First-principles data

DFT-r2SCAN gives an O atom (bonded to 2 In and 1 Ga at 1.88 to 2.15 Å) (the lower in coupling of 2 such) in amorphous In-Ga-Zn oxide (In:Ga:Zn = 3:1:1) (defect-free, quenched sample 4) (remark: such values missed their lab check; a learned potential made the glass) a quadrupole coupling C_Q of ¹⁷O of 2.47 MHz and a field-gradient asymmetry η of 0.46.

DFT-HSE06 gives an adatom of Hf on free-standing monolayer 1T-PtSe2 (remark: the same atoms are lower as another defect; such sites, shapes and spins missed their lab check) a distance from the Hf atom to its nearest neighbour, Se (charge +2) of 2.45 Å, a Bader charge of the Hf atom (charge +2) of 2.00 e, a net spin moment (charge +1) of 1 μB, a distance from the Hf atom to its nearest neighbour, Se (charge +1) of 2.44 Å, a Bader charge of the Hf atom (charge +1) of 1.99 e and a net spin moment (charge 0) of 0.0 μB.